{"formula": "3-layer stack of GaSe in AbbA BaaB AbbA stacking", "case": "bottom-up stacking notation, uppercase anions", "xc": "r²SCAN+rVV10", "remark": "not checked against measurements", "valence band maximum relative to the vacuum above (at 0.11 of the way from Γ to K) [eV]": -5.584, "share of the valence band maximum on layer 1 from the bottom [%]": 25, "share of the valence band maximum on layer 2 from the bottom [%]": 50, "share of the valence band maximum on layer 3 from the bottom [%]": 25, "conduction band minimum relative to the vacuum above (at Γ) [eV]": -3.745, "share of the conduction band minimum on layer 1 from the bottom [%]": 30}
{"formula": "the gas-phase reaction Al(CH3CH(CH2)CH3)2F → Al(CH3CH(CH2)CH3)F + CH3CH(CH2)CH3", "xc": "ωB97M(2)//PBE0-D3(BJ)", "remark": "not checked against measurements", "reaction enthalpy at 298 K [kJ/mol]": 333.8}
{"formula": "amorphous InGaZnO4", "case": "Zn atom (neighbours O at 1.86, 1.98 and 2.05 Å; nearest metal Ga at 2.76 Å; 1.9 Å from the defect) at an O vacancy (charge +1; the missing O was bonded to 2 Ga and 1 Zn; nearest metals Ga at 1.7 Å, Zn at 1.9 Å, In at 2.8 Å, Ga at 2.8 Å and In at 3.4 Å)", "xc": "DFT-r2SCAN", "remark": "not checked against measurements; a learned potential made the glass; the isotropic part lacks core polarization; this form is never the stable one in HSE06", "isotropic ⁶⁷Zn hyperfine coupling [MHz]": 118, "principal ⁶⁷Zn hyperfine value (smallest in size) [MHz]": 105, "principal ⁶⁷Zn hyperfine value (middle in size) [MHz]": 112, "principal ⁶⁷Zn hyperfine value (largest in size) [MHz]": 137}
{"formula": "lone Co atom on a substrate-free pristine GaS single layer", "xc": "r²SCAN+rVV10", "remark": "this method missed its lab check", "binding energy (at its deepest site, against the free atom, positive if bound) [eV]": 3.43, "energy relative to the free atom (at the transition state for passing through) [eV]": -1.49, "energy relative to bulk Co (at its deepest site) [eV]": 1.46, "energy relative to bulk Co (at the transition state for passing through) [eV]": 3.40}
{"formula": "gaseous BMe2(NH3)", "case": "name: amminedimethylboron", "xc": "ωB97M-V//ωB97X-D3(BJ)", "remark": "not checked against measurements", "vertical ionization energy [eV]": 5.34, "adiabatic ionization energy [eV]": 4.44}
{"formula": "solid In(CH2SiMe3)3 (CH2SiMe3 has SMILES C[Si](C)(C)[CH2-])", "case": "molecular solid, P-1, 2 f.u. per primitive cell", "xc": "r²SCAN-D4//rev-vdW-DF2", "remark": "the same calculation in rev-vdW-DF2 missed its lab check on differences between like compounds", "static sublimation energy (no vibrations) [kJ/mol]": 110.4, "sublimation enthalpy at 298 K [kJ/mol]": 105.1, "D4 dispersion part of the static sublimation energy [kJ/mol]": 77.9}
{"formula": "AlMe2(OiPr) adsorbed on hydroxylated monoclinic HfO2(-111), with 2.3 terminal OH, 2.3 bridging OH and 2.3 H2O per nm²", "case": "associative (non-dissociative) adsorption at 0.76 nm⁻²", "xc": "RPBE-D3//r²SCAN+rVV10", "remark": "not checked against measurements; counts from the monomer, though the vapour can be largely dimers", "adsorption energy (negative if bound) [eV]": -1.80}
{"formula": "N on O's site in amorphous In-Ga oxide (In:Ga = 1:2)", "case": "at an O site originally bonded to Ga at 1.84 Å, In at 2.11 Å, In at 2.19 Å", "xc": "DFT-r2SCAN", "remark": "a learned potential made the glass; not checked against measurements, and a related check on crystals missed; one site in one model; includes a lasting rearrangement of the glass", "transition level above valence band (+1/-1) [eV]": 1.22}
{"formula": "Al vacancy on Al-terminated L12 Al3Sc(110)", "case": "ideal bulk truncation, energetically most favorable termination", "xc": "RPBE + transition-state theory with r²SCAN vibrations", "remark": "the same calculation in r2SCAN missed its lab check on pure metals' adatoms", "log10 of the defect's own diffusion coefficient in cm²/s at 300 °C (across [001])": -11.3, "log10 of the surface mass-transport diffusivity δD in cm³/s at 100 °C (across [001], stoichiometric crystal)": -28.4, "log10 of the surface mass-transport diffusivity δD in cm³/s at 300 °C (across [001], stoichiometric crystal)": -21.8, "log10 of the surface mass-transport diffusivity δD in cm³/s at 400 °C (across [001], stoichiometric crystal)": -20.0}
{"formula": "chlorine-terminated Si(001)-2×1 surface, in-plane strain −1.5% (positive = tensile)", "case": "reaction H2(g) + Cl* → H* + HCl(g) (exchange with a surface group; the two bonds swap partners) at a surface Si atom, surface supercell of 2.29 nm²", "xc": "transition-state theory on rev-vdW-DF2//r²SCAN+rVV10", "remark": "not checked against measurements", "log10 of the rate of crossing the barrier in s⁻¹ (from the gas at 1 Torr, per free site, 400 °C)": -10.7, "log10 of the rate of crossing the barrier in s⁻¹ (from the gas at 1 Torr, per free site, 600 °C)": -7.3, "log10 of the rate of crossing the barrier in s⁻¹ (from the gas at 1 Torr, per free site, 800 °C)": -5.1, "log10 of the rate of crossing the barrier in s⁻¹ (from the gas at 1 Torr, per free site, 1000 °C)": -3.6}
{"formula": "gaseous B(allyl)Me2", "case": "name: (allyl)dimethylborane", "xc": "CCSD(T)//ωB97X-D3(BJ)", "remark": "not checked against measurements; the ion is at best metastable", "adiabatic electron affinity [eV]": -0.66, "anion vertical detachment energy [eV]": 1.31}
{"formula": "surface reaction CH2_ads → CH_ads + H_ads on single-crystal Mo(110)", "xc": "rev-vdW-DF2", "remark": "this method missed its lab check", "activation barrier from the adsorbed reactant [eV]": 0.17}
{"formula": "rutile TiO2", "case": "F incorporated on the O sublattice (F_O), charge 0, spin 1/2, about Cs symmetry, nucleus: O with 3 Ti at 1.88 to 1.98 Å, 1.98 Å from the atom with the most spin", "xc": "DFT-HSE06", "principal ¹⁷O hyperfine value (smallest in size) [MHz]": -0.24, "principal ¹⁷O hyperfine value (middle in size) [MHz]": 9.91, "principal ¹⁷O hyperfine value (largest in size) [MHz]": 11.8, "core-polarization part of the isotropic ¹⁷O hyperfine coupling [MHz]": -1.08}
{"formula": "a-InZnO (In:Zn = 1:3)", "case": "Zn atom (neighbours O at 1.95, 1.97 and 2.07 Å; H at 1.71 Å; nearest metal Zn at 2.94 Å; 1.71 Å from the defect) at an O vacancy holding two H (charge 0; as two H on metals; the missing O was bonded to 3 In and 1 Zn; nearest metals In at 2.1 Å, Zn at 2.1 Å, In at 2.2 Å, In at 2.6 Å and Zn at 2.9 Å)", "xc": "HSE06 ΔSCF on r²SCAN geometries", "remark": "not checked against measurements; a learned potential made the glass", "core-level Zn 2p binding-energy shift (relative to its element's mean in the defect-free film) [eV]": 0.12}
{"formula": "clean Cu(111) surface", "case": "RuO4 adsorbed on a full inhibitor layer of pivalic acid (bound by tBuCOOH → C5H9O2* + ½ H2; 3.4 per nm²), 1.48 nm² supercell, gas pressure 10 Pa", "xc": "transition-state theory on optB88-vdW//r²SCAN+rVV10", "remark": "not checked against measurements; the inhibitors move aside, over an unknown barrier; with estimated vibrations", "log10 of the equilibrium fractional coverage by the intact molecule, ignoring reactions (250 °C)": 0.0}
{"formula": "amorphous In-Ga-Zn-O (In:Ga:Zn = 4:1:1)", "case": "In atom (with a share of the trapped electrons; neighbours O at 2.09, 2.18, 2.23 and 2.49 Å; nearest metal Zn at 3.06 Å; 1.69 Å from the defect) at an O vacancy (charge 0; the missing O was bonded to 3 In and 1 Zn; nearest metals In at 1.7 Å, In at 2.1 Å, Zn at 2.3 Å, In at 2.4 Å and Zn at 3.3 Å)", "xc": "DFT-r2SCAN", "remark": "such values missed their lab check, which had only other elements; a learned potential made the glass; it may ionize in a larger cell", "quadrupole coupling C_Q of ¹¹⁵In [MHz]": 159, "field-gradient asymmetry η": 0.47}